First-principles data

[r2SCAN-D4//ωB97X-D3(BJ)] product complex of the gas-phase protolysis Hf(N(CH3)2)4 + HCl → Hf(N(CH3)2)3Cl + HN(CH3)2, singlet spin state (remark: not checked against measurements): relative enthalpy ΔH at 298 K (isolated reactants taken as zero) = -180.6 kJ mol⁻¹
[DD-PBE0 + transition-state theory with r2SCAN prefactors] H_i in low-density a-InGaZnO4 (ρ = 5.53 g/cm³), averaged over sites (remark: a learned potential made the glass; not checked against measurements; only 10 of 32 sites gave a value; in r2SCAN it would probably ionise first at some sites; a larger cell would probably lower r2SCAN's barrier at some sites): log10 k_hop(100 °C) in s⁻¹, minimum-Ea transfer of H from a metal cation to a lattice oxygen giving OH, charge state -1 = -1.3, log10 k_hop(250 °C) in s⁻¹, minimum-Ea transfer of H from a metal cation to a lattice oxygen giving OH, charge state -1 = 2.9, log10 k_hop(400 °C) in s⁻¹, minimum-Ea transfer of H from a metal cation to a lattice oxygen giving OH, charge state -1 = 5.2
[HSE06 on r2SCAN geometries] Si0.5Ge0.5(100)-(2×1), with one H on each dimer atom, then modified (H replaced by F: 6.5 per nm²), recoil ejection of SiF3 from the surface, center-of-mass impulse on SiF3 along the outward normal, with its Si atom 0.98 Å below the highest atom and 1 Si-Ge bond to the substrate, cell area 1.22 nm², T = 0 K (remark: not checked against measurements): energy to remove a neutral SiF3 fragment to infinity without any relaxation = 2.80 eV
[ωB97M-V//ωB97X-D3(BJ)] CoBr2⁻ formation by gas-phase elimination of atomic Cl from CoClBr2⁻ (remark: not checked against measurements): dissociation energy at 0 K = 3.63 eV
[rev-vdW-DF2] ZnMe2 adsorbed on bare W(110), molecular adsorption, coverage 0.88 nm⁻² (remark: the same calculation in r2SCAN+rVV10 missed its lab check; at best metastable, as a reacted form is lower in r2SCAN+rVV10): E_ads (negative for stable adsorption) = -1.35 eV
[r2SCAN ΔSCF] amorphous Ga2O3 (a-Ga2O3), Ga atom (with a share of the trapped electrons; neighbours O at 1.86, 1.92 and 1.94 Å; nearest metal Ga at 2.41 Å; 2.48 Å from the defect) at interstitial H (charge -1; as a hydroxyl; nearest metals Ga at 2.5 Å, Ga at 2.6 Å, Ga at 2.6 Å, Ga at 2.7 Å and Ga at 3.0 Å) (remark: not checked against measurements; a learned potential made the glass; metals trap two of the electrons, and in HSE06 such forms are almost never as stable as charge +1; without the cell's charged background, about 0.2 eV higher per unit of positive charge): ΔBE(Ga 2p) relative to the Ga mean in the defect-free film = -0.43 eV
[r²SCAN] monoclinic hafnia, F at the O position neighboring Si at the Hf position, lowest-energy configuration for each charge state (remark: not checked against measurements): relaxation volume in charge state +1 with the Fermi level at the valence band maximum = -2.7 Å³, defect relaxation volume in charge state +1 at EF = E_CBM = -1.9 Å³, gradient of formation energy against tensile biaxial strain, (001) plane, charge +1, p-type limit (EF at VBM) = 187 meV/%, ∂E_form/∂ε for [100] uniaxial loading with free lateral relaxation, tensile strain positive, charge +1, Fermi energy at the VBM = 63 meV/%
[CCSD(T)//ωB97X-D3(BJ)] dissociative ionization channel e⁻ + HOCH2CH2OH → CH2CH2OH⁺ + OH + 2e⁻ (gas phase, rearranged cation), parent molecule: ethylene glycol: 0 K thermochemical threshold energy = 10.46 eV
[DLPNO-CCSD(T)/CBS//B3LYP-D4 plus ωB97M-V/SMD solvation with no outer waters] substitution step from [WO(O2)2(H2O)2] + H2O2 to [WO(HO2)(H2O2)(O2)(OH)] + H2O in water, ligand, in any protonation state: peroxide (remark: not checked against measurements, and ωB97M-V/SMD's mean absolute error on binding constants is 8.1 log units): logarithm of the equilibrium constant (log_10 K) at 25 °C = -6.7
[rev-vdW-DF2] reaction SiCl2OCH(CH2N(CH3)2)(CH3)* → SiClOCH(CH2N(CH3)2)(CH3)* + Cl* on Ni/Si-terminated NiSi(010) (axes b < a < c) (remark: this method missed its lab check; the surface itself rearranges): activation energy from the adsorbed reactant = 0.60 eV
[HSE06] a regular O atom near the interface of amorphous SiO2 on amorphous InGaZnO4, 6.4 Å into the amorphous InGaZnO4 from interface 1, total charge +1, reaction: O-H → H on another O, sought towards the channel's middle (remark: one path at one site in one model; not checked against measurements): barrier height for the reverse reaction = 0.31 eV
[scalar-relativistic MP2] isolated F⁰–Sc⁰ atom pair, lowest-energy state found, zero impact parameter, as a function of c.m. collision energy (remark: not checked against measurements): closest-approach distance at 1000 eV = 0.3761 Å, closest-approach distance at 3000 eV = 0.2308 Å
[PBE0-D3(BJ)//ωB97X-D3(BJ)] TiCl3⁺ + F + 2e⁻ channel in electron ionization of gaseous TiFCl3 (remark: not checked against measurements): 0 K thermochemical threshold energy = 14.30 eV
[HSE06] wurtzite ZnO (P63mc), F migration by the vacancy mechanism, path: the lowest for long-range travel within one plane, on O's site, paired with a vacancy of O, charge +1 (remark: a rival form or path lies close; not checked against measurements): ΔP_min, lowest principal value of the transition-state elastic dipole tensor less the orientational average of the ground-state one (P > 0 for expansion) = 7.8 eV, middle eigenvalue of ΔP = P_saddle − ⟨P_ground state⟩, with ⟨ ⟩ the average over orientations (positive for lattice expansion) = 8.7 eV, max. principal value of the migration dipole tensor, transition state minus orientational average of the ground state (> 0 for expansion) = 15.1 eV
[harmonic transition-state theory on RPBE//rev-vdW-DF2] reaction MoCp(CO)2* → Mo(CO)2* + (Cp)* on Mo(321) (remark: the saddle has no imaginary mode on a rigid slab; the barrier may be too low, as DFT didn't follow the whole path; the saddle is mainly another motion than the bond's breaking): log10 kf(200 °C) in s⁻¹ = 10.6, log10 kf(300 °C) in s⁻¹ = 11.0, log10 kf(400 °C) in s⁻¹ = 11.3, log10 of the reverse rate coefficient in s⁻¹ per surface site at 300 °C, for unit coverages of the reacting species = 5.0
[r2SCAN+rVV10] vacuum-separated ZrO2 (-101) slab containing 5 cation layers and constructed from the monoclinic structure (space group P21/c), bare surfaces (remark: not checked against measurements): surface formation energy (mean of both faces) = 1.65 J/m², ΔE vs. bulk monoclinic (P21/c) = 730.0 meV per cation, magnitude of the vacuum potential step across the slab = 0.00 eV